[DFT (r2SCAN)] TiCo₂Al [P4/mmm, #123] (remark: doubtful: differences from other cells or methods may come from unequal k-meshes, smearings or other settings): G_VRH = 72.05 GPa, VRH-averaged elastic modulus E = 192.6 GPa, single-crystal elastic constant C11 = 241.4 GPa, single-crystal elastic constant C12 = 204.5 GPa, single-crystal elastic constant C13 = 137.9 GPa, single-crystal elastic constant C33 = 320.1 GPa
[PBEsol+D3] SrAg2S2 [I4/mmm]: G_VRH = 28.46 GPa, VRH-averaged elastic modulus E = 76.26 GPa, single-crystal elastic constant C11 = 133.9 GPa, single-crystal elastic constant C12 = 52.49 GPa, single-crystal elastic constant C13 = 49.95 GPa
[PET-OMat-S (machine-learned potential)] RuAl4Ni5 [P3m1]: G_VRH = 33.48 GPa, VRH-averaged elastic modulus E = 92.48 GPa, single-crystal elastic constant C11 = 213.5 GPa, single-crystal elastic constant C12 = 113.5 GPa, single-crystal elastic constant C13 = 83.83 GPa, single-crystal elastic constant C33 = 186.8 GPa
[MACE-MPA-0 (machine-learned potential)] Ba₃Lu₂Se₆ [I4/mmm, #139]: G_VRH = 10.49 GPa, VRH-averaged elastic modulus E = 28.99 GPa, single-crystal elastic constant C11 = 55.09 GPa, single-crystal elastic constant C12 = 46.36 GPa, single-crystal elastic constant C13 = 23.47 GPa, single-crystal elastic constant C33 = 72.98 GPa
[SevenNet-0 (machine-learned potential)] Ba2PbMoO6 [C2/m]: G_VRH = 17.87 GPa, VRH-averaged elastic modulus E = 50.59 GPa, Poisson's ratio (Voigt–Reuss–Hill average) = 0.415, isotropic aggregate V_P = 4.281 km s⁻¹, polycrystalline transverse sound velocity = 1.631 km s⁻¹, Debye temperature Θ_D from the average sound velocity = 215.7 K
[PET-OMat-S (machine-learned potential)] Hf₂RuGe₂ [P4/mbm, #127]: G_VRH = 81.39 GPa, VRH-averaged elastic modulus E = 207.9 GPa, single-crystal elastic constant C11 = 255.1 GPa, single-crystal elastic constant C12 = 154.3 GPa, single-crystal elastic constant C13 = 95.59 GPa, single-crystal elastic constant C33 = 218.4 GPa
[PET-OMat-S (machine-learned potential)] HfNbCrN₃ [C2/m, #12] (remark: not the ground state): G_VRH = 96.38 GPa, VRH-averaged elastic modulus E = 256.4 GPa, Γ-point frequency of the computational cell's topmost phonon branch = 630.6 cm^-1, energy difference ΔE with respect to the Imm2 ordered configuration = -7.205 meV per atom, Poisson's ratio (Voigt–Reuss–Hill average) = 0.330, isotropic aggregate V_P = 6.326 km s⁻¹
[MACE-MPA-0 (machine-learned potential)] Hf2Pt3Ni3 [Pmmm]: G_VRH = 109.3 GPa, VRH-averaged elastic modulus E = 281.2 GPa, Poisson's ratio (Voigt–Reuss–Hill average) = 0.286, isotropic aggregate V_P = 4.816 km s⁻¹, polycrystalline transverse sound velocity = 2.635 km s⁻¹, Debye temperature Θ_D from the average sound velocity = 356.7 K
[PET-MAD-S 1.6 (machine-learned potential)] Sr₂MgPBi [P4/mmm, #123]: G_VRH = 25.64 GPa, VRH-averaged elastic modulus E = 62.62 GPa, single-crystal elastic constant C11 = 88.52 GPa, single-crystal elastic constant C12 = 4.09 GPa, single-crystal elastic constant C13 = 14.87 GPa, single-crystal elastic constant C33 = 93.22 GPa
[SevenNet-l3i5 (machine-learned potential)] MgLuNi2P2 [P-3m1]: G_VRH = 40.98 GPa, VRH-averaged elastic modulus E = 108.6 GPa, single-crystal elastic constant C11 = 235.1 GPa, single-crystal elastic constant C12 = 116.5 GPa, single-crystal elastic constant C13 = 72.03 GPa, single-crystal elastic constant C33 = 90.12 GPa
[SevenNet-0 (machine-learned potential)] MgTaRh₂ [P4/mmm, #123] (remark: doubtful: it relaxed to a cell whose proportions differ from the given one's by over 8%): G_VRH = 24.50 GPa, VRH-averaged elastic modulus E = 68.56 GPa, single-crystal elastic constant C11 = 134.3 GPa, single-crystal elastic constant C12 = 80.53 GPa, single-crystal elastic constant C13 = 114.9 GPa, single-crystal elastic constant C33 = 188.9 GPa
[DFT (r2SCAN)] Hg₃BeS₂Se₂ [Cmm2, #35]: G_VRH = 20.40 GPa, VRH-averaged elastic modulus E = 54.94 GPa, Poisson's ratio (Voigt–Reuss–Hill average) = 0.346, isotropic aggregate V_P = 3.491 km s⁻¹, polycrystalline transverse sound velocity = 1.692 km s⁻¹